At the DD-PBE0 on HSE06 geometries level, the Ge_Zr–Nb_Zr center in baddeleyite (ZrO2) (charge 0, spin 1/2, about C1 symmetry, nucleus: O with 1 Nb at 2.07 Å and 2 Zr at 2.11 to 2.20 Å, 2.6 Å from the atom with the most spin) (remark: this charge is never the stable one) shows an isotropic ¹⁷O hyperfine coupling a of -48.7 MHz, an axial ¹⁷O hyperfine coupling b (A∥ = a + 2b) of -6.85 MHz, a quadrupole coupling eQVzz/h of ¹⁷O of -1.45 MHz and a net spin on the atom (in its Voronoi cell) of 0.059 electrons.
At the r2SCAN on HSE06 geometries level, the Al_Hf–La_Zr center in ordered Hf0.5Zr0.5O2 [Pc, no. 7] (polar orthorhombic phase, Hf and Zr in alternate (001) planes, charge -1, spin 1/2, about C1 symmetry, nucleus: O with 2 Zr at 2.04 to 2.17 Å and 1 Hf at 2.13 Å, 4.57 Å from the atom with the most spin) (remark: this charge is never the stable one; in a test radical the isotropic part was over 25% off the all-electron value) shows an isotropic ¹⁷O hyperfine coupling a of -8.43 MHz and an axial ¹⁷O hyperfine coupling b (A∥ = a + 2b) of -7.10 MHz.
At the r2SCAN on HSE06 geometries level, the Hf_Al–v_Al center in theta-Al2O3 (charge +1, spin 3/2, on the Al site with 4 O at a mean 1.77 Å and the Al site with 4 O at a mean 1.77 Å, about Cs symmetry, nucleus: O with 1 Al at 1.81 Å and 1 Hf at 1.98 Å, 2.92 Å from the atom with the most spin) (remark: the ground state is unsure; in a test radical the isotropic part was over 25% off the all-electron value) shows an isotropic ¹⁷O hyperfine coupling a of -34.0 MHz and an axial ¹⁷O hyperfine coupling b (A∥ = a + 2b) of -34.2 MHz.
According to DD-PBE0 on HSE06 geometries, Y_Ge in rutile GeO2 [P42/mnm, no. 136] (charge +1, spin 1, about C2v symmetry, nucleus: O with 3 Ge at 1.87 to 1.92 Å, 2.55 Å from the atom with the most spin, mean of 4 alike) has an isotropic ¹⁷O hyperfine coupling a of -1.52 MHz, an axial ¹⁷O hyperfine coupling b (A∥ = a + 2b) of -2.88 MHz, a quadrupole coupling eQVzz/h of ¹⁷O of 7.55 MHz and a net spin on the atom (in its Voronoi cell) of 0.028 electrons.
According to DD-PBE0 on HSE06 geometries, the Mg_Hf–W_Hf center in monoclinic HfO2 [P21/c, no. 14] (charge -2, spin 1, about C1 symmetry, nucleus: O with 1 W at 1.96 Å, 1 Hf at 1.99 Å and 1 Mg at 2.17 Å, 1.96 Å from the atom with the most spin) has an isotropic ¹⁷O hyperfine coupling a of 0.54 MHz, an axial ¹⁷O hyperfine coupling b (A∥ = a + 2b) of -2.98 MHz, a quadrupole coupling eQVzz/h of ¹⁷O of -2.67 MHz and a net spin on the atom (in its Voronoi cell) of 0.068 electrons.
According to HSE06 hybrid DFT, Ir_Zn in wurtzite ZnO [P63mc, no. 186] (charge +1, spin 1, about Cs symmetry, nucleus: O with 3 Zn at 1.96 to 2.04 Å and 1 Ir at 2.01 Å, 2.01 Å from the atom with the most spin, mean of 2 alike) has an isotropic ¹⁷O hyperfine coupling a of -18.7 MHz, an axial ¹⁷O hyperfine coupling b (A∥ = a + 2b) of 5.84 MHz, a net spin on the atom (in its Voronoi cell) of 0.146 electrons, a net s spin on the atom (in its PAW sphere) of 0.005 electrons and a net p spin on the atom (in its PAW sphere) of 0.100 electrons.
At the r2SCAN on HSE06 geometries level, the Hf_Si–P_Si center in low quartz (SiO2) (charge 0, spin 1/2, about C1 symmetry, nucleus: O with 1 Si at 1.62 Å and 1 P at 1.65 Å, 1.65 Å from the atom with the most spin) (remark: this charge is never the stable one; in a test radical the isotropic part was over 25% off the all-electron value) shows an isotropic ¹⁷O hyperfine coupling a of -184 MHz and an axial ¹⁷O hyperfine coupling b (A∥ = a + 2b) of -22.0 MHz.
According to r2SCAN on HSE06 geometries, the Ca_Ga–Hf_Ga center in monoclinic Ga2O3 (charge +1, spin 1/2, on the Ga site with 6 O at a mean 2.00 Å and the Ga site with 6 O at a mean 2.00 Å, about C1 symmetry, nucleus: O with 2 Ga at 1.91 to 2.07 Å and 1 Ca at 2.29 Å, with the most spin) (remark: in a test radical the isotropic part was over 25% off the all-electron value) has an isotropic ¹⁷O hyperfine coupling a of -90.8 MHz and an axial ¹⁷O hyperfine coupling b (A∥ = a + 2b) of -106 MHz.